First-principles data

DFT-r2SCAN run on MgLa2 (I4/mmm), under 1.5 GPa finished: N(E) within ~0.2 eV of EF = 1.073 states/eV per atom, avg. Fermi velocity vF = 3.730 10⁵ m/s
r2SCAN+SOC run on YRuPO (P4/nmm), +1% (001) biaxial strain finished: N(E) within ~0.2 eV of EF = 0.280 states/eV per atom
DFT (LDA) run on CrNi3 (Pmmm), +1.5% (001) biaxial strain finished: N(E) within ~0.2 eV of EF = 1.242 states/eV per atom, avg. Fermi velocity vF = 2.573 10⁵ m/s, maximum spin magnetic moment on a single atom = 0.001 Bohr magnetons, total energy per atom referenced to zero strain = 7.775 meV/atom, mean in-plane stress σ∥ (positive = tensile) = 7.939 GPa
LAK run on Pd3Cd (Pm-3m) finished: N(E) within ~0.2 eV of EF = 0.959 states/eV per atom
DFT-PBEsol run on Sr2CuO3 (Immm), +3% biaxial strain in the (100) plane finished: N(E) within ~0.2 eV of EF = 0.124 states/eV per atom, total energy per atom referenced to zero strain = 19.50 meV/atom, mean in-plane stress σ∥ (positive = tensile) = 7.197 GPa
DFT (LDA) run on Ta3NbC4 (Fmm2) finished: N(E) within ~0.2 eV of EF = 0.830 states/eV per atom
DFT-r2SCAN run on MnSn (C2/m) finished: N(E) within ~0.2 eV of EF = 0.644 states/eV per atom, spin polarization ratio near the Fermi energy = -41.03 %, VRH shear modulus G = 39.48 GPa, VRH-averaged elastic modulus E = 93.81 GPa, maximum spin magnetic moment on a single atom = 3.780 Bohr magnetons, Poisson's ratio νH in the Hill approximation = 0.188
BEEF-vdW run on LaMnSiN (P4/nmm), -3.6% uniaxial strain along [001] finished: N(E) within ~0.2 eV of EF = 0.415 states/eV per atom, spin polarization ratio near the Fermi energy = 10.30 %, maximum spin magnetic moment on a single atom = 1.588 Bohr magnetons, magnetocrystalline anisotropy K per atom (K > 0 for an easy axis) = 0.036 meV/atom, MCA energy density (+ easy axis, − easy plane) = 0.373 MJ/m³, local orbital moment on the most magnetic species = 0.025 Bohr magnetons
WC run on CaMgZnSi2 (I-4m2) finished: N(E) within ~0.2 eV of EF = 0.335 states/eV per atom
DFT-HSE06 run on B2 VRu (Pm-3m), -1.2% uniaxial strain along [111] finished: N(E) within ~0.2 eV of EF = 1.165 states/eV per atom, avg. Fermi velocity vF = 4.061 10⁵ m/s, total energy per atom referenced to zero strain = 0.448 meV/atom, longitudinal stress in uniaxial tension (+) or compression (−) = -2.067 GPa
AM05 run on Ti2Co3Ni2Al3 (P4mm), under 8 GPa finished: N(E) within ~0.2 eV of EF = 0.747 states/eV per atom, maximum spin magnetic moment on a single atom = 0.001 Bohr magnetons
TPSS run on Y3Tl (Pm-3m), +0.75% (111) biaxial strain finished: N(E) within ~0.2 eV of EF = 1.499 states/eV per atom, avg. Fermi velocity vF = 2.273 10⁵ m/s, total energy per atom referenced to zero strain = 0.998 meV/atom, mean in-plane stress σ∥ (positive = tensile) = 0.740 GPa
DFT-r2SCAN run on Nb2TiGeC4 (P3m1) finished: N(E) within ~0.2 eV of EF = 0.430 states/eV per atom, VRH shear modulus G = 60.75 GPa, VRH-averaged elastic modulus E = 164.2 GPa, elastic stiffness coefficient c11 = 283.1 GPa, elastic stiffness coefficient c12 = 127.2 GPa, elastic stiffness coefficient c13 = 157.8 GPa
DFT-PBEsol run on MnFeZn4 (Immm) finished: N(E) within ~0.2 eV of EF = 0.557 states/eV per atom, spin polarization ratio near the Fermi energy = -43.11 %, maximum spin magnetic moment on a single atom = 3.179 Bohr magnetons
DFT (LDA) run on AgCu3 (C2/m), +1.2% (001) biaxial strain finished: N(E) within ~0.2 eV of EF = 0.308 states/eV per atom, avg. Fermi velocity vF = 9.920 10⁵ m/s, total energy per atom referenced to zero strain = 1.075 meV/atom, mean in-plane stress σ∥ (positive = tensile) = 0.932 GPa
TPSS run on bismuth nickelate (R-3c) finished: N(E) within ~0.2 eV of EF = 0.405 states/eV per atom